Computed values

At the r²SCAN level, Ni3P-type Ta3Ge shows a percentage change in lattice constant a for a volume change of 1% of 0.35 and an axial strain εc (%) at a volume strain of 1% of 0.31. At the r²SCAN level, Ba1 O4 Y2 in Pnma, no. 62 shows a percentage change in lattice constant a for a volume change of 1% of 0.41, a percentage b-axis strain at 1% volumetric strain of 0.26 and an axial strain εc (%) at a volume strain of 1% of 0.33. According to r²SCAN, La2Ni2In in P4/mbm has a percentage change in lattice constant a for a volume change of 1% of 0.35 and an axial strain εc (%) at a volume strain of 1% of 0.31. At the r²SCAN level, As1 Au1 Ca1 in P63/mmc, no. 194 shows a percentage change in lattice constant a for a volume change of 1% of 0.19 and an axial strain εc (%) at a volume strain of 1% of 0.62. According to r²SCAN, O10 Sc2 Si3 Sr1 in P21/m, no. 11 has a percentage change in lattice constant a for a volume change of 1% of 0.29, a percentage b-axis strain at 1% volumetric strain of 0.43 and an axial strain εc (%) at a volume strain of 1% of 0.27. According to r²SCAN, Ag1 Ge1 Rh1 S4 in Imma, no. 74 has a percentage change in lattice constant a for a volume change of 1% of 0.35, a percentage b-axis strain at 1% volumetric strain of 0.30 and an axial strain εc (%) at a volume strain of 1% of 0.35. At the r²SCAN level, Ba3P6O6N8 in P-3 shows a percentage change in lattice constant a for a volume change of 1% of 0.24 and an axial strain εc (%) at a volume strain of 1% of 0.51. According to r²SCAN, Ba3 Cr1 N3 in P63/m, no. 176 has a percentage change in lattice constant a for a volume change of 1% of 0.55 and an axial strain εc (%) at a volume strain of 1% of -0.11. At the r2SCAN+rVV10 level, Ge1 S2 in P42/nmc, no. 137 shows a percentage change in lattice constant a for a volume change of 1% of 0.09 and an axial strain εc (%) at a volume strain of 1% of 0.81. At the r2SCAN+rVV10 level, SnSb2Te4 in R-3m shows a percentage change in lattice constant a for a volume change of 1% of 0.19 and an axial strain εc (%) at a volume strain of 1% of 0.61. According to r2SCAN+rVV10, Ag1 C6 F5 in Cmcm, no. 63 has a percentage change in lattice constant a for a volume change of 1% of 0.42, a percentage b-axis strain at 1% volumetric strain of 0.27 and an axial strain εc (%) at a volume strain of 1% of 0.30. At the r²SCAN level, NiPtSi2 in P21/m shows a percentage change in lattice constant a for a volume change of 1% of 0.29, a percentage b-axis strain at 1% volumetric strain of 0.35 and an axial strain εc (%) at a volume strain of 1% of 0.36. According to r²SCAN, Ge1 Nb1 Ni1 in Pnma, no. 62 has a percentage change in lattice constant a for a volume change of 1% of 0.37, a percentage b-axis strain at 1% volumetric strain of 0.26 and an axial strain εc (%) at a volume strain of 1% of 0.37. According to r²SCAN, stannite CuZn2InS4 has a percentage change in lattice constant a for a volume change of 1% of 0.34 and an axial strain εc (%) at a volume strain of 1% of 0.32. According to r²SCAN, Al1 Au1 Y1 in Pnma, no. 62 has a percentage change in lattice constant a for a volume change of 1% of 0.37, a percentage b-axis strain at 1% volumetric strain of 0.30 and an axial strain εc (%) at a volume strain of 1% of 0.33. According to r2SCAN+rVV10, Cd2 Se1 Te1 in I-42d, no. 122 has a percentage change in lattice constant a for a volume change of 1% of 0.34 and an axial strain εc (%) at a volume strain of 1% of 0.32. According to r²SCAN, Be1 S2 Zn1 in I-42d, no. 122 has a percentage change in lattice constant a for a volume change of 1% of 0.32 and an axial strain εc (%) at a volume strain of 1% of 0.36. According to r²SCAN, eta-Fe2C has a percentage change in lattice constant a for a volume change of 1% of 0.36, a percentage b-axis strain at 1% volumetric strain of 0.32 and an axial strain εc (%) at a volume strain of 1% of 0.32. At the r²SCAN level, Bi2Ge3O9 in P63/m shows a percentage change in lattice constant a for a volume change of 1% of 0.30 and an axial strain εc (%) at a volume strain of 1% of 0.40. According to r²SCAN, Ba4 O10 Sn3 in I4/mmm, no. 139 has a percentage change in lattice constant a for a volume change of 1% of 0.33 and an axial strain εc (%) at a volume strain of 1% of 0.35. At the r²SCAN level, Cl1 O8 Pr3 Si2 in C2/c, no. 15 shows a percentage change in lattice constant a for a volume change of 1% of 0.46, a percentage b-axis strain at 1% volumetric strain of 0.31 and an axial strain εc (%) at a volume strain of 1% of 0.19. At the r²SCAN level, NbGe2 in P6422 shows a percentage change in lattice constant a for a volume change of 1% of 0.38 and an axial strain εc (%) at a volume strain of 1% of 0.25. At the r²SCAN level, hexagonal C40 TiSi2 shows a percentage change in lattice constant a for a volume change of 1% of 0.36 and an axial strain εc (%) at a volume strain of 1% of 0.29. At the r²SCAN level, MoB in I41/amd shows a percentage change in lattice constant a for a volume change of 1% of 0.33 and an axial strain εc (%) at a volume strain of 1% of 0.34. At the r²SCAN level, Al2 Ru1 in I4/mmm, no. 139 shows a percentage change in lattice constant a for a volume change of 1% of 0.32 and an axial strain εc (%) at a volume strain of 1% of 0.37. At the r²SCAN level, B3 C2 Y2 in Cmmm, no. 65 shows a percentage change in lattice constant a for a volume change of 1% of 0.39, a percentage b-axis strain at 1% volumetric strain of 0.24 and an axial strain εc (%) at a volume strain of 1% of 0.37. At the r²SCAN level, Cd1 Pt3 in Cmmm, no. 65 shows a percentage change in lattice constant a for a volume change of 1% of 0.37, a percentage b-axis strain at 1% volumetric strain of 0.29 and an axial strain εc (%) at a volume strain of 1% of 0.34. At the r2SCAN+rVV10 level, Ag2 Ba1 Se4 Si1 in I-42m, no. 121 shows a percentage change in lattice constant a for a volume change of 1% of 0.15 and an axial strain εc (%) at a volume strain of 1% of 0.70. At the r²SCAN level, Cu1 Gd1 O3 in R-3c, no. 167 shows a percentage change in lattice constant a for a volume change of 1% of 0.29 and an axial strain εc (%) at a volume strain of 1% of 0.41. According to r2SCAN+rVV10, W3MoSe8 in P-6m2 has a percentage change in lattice constant a for a volume change of 1% of 0.12 and an axial strain εc (%) at a volume strain of 1% of 0.76.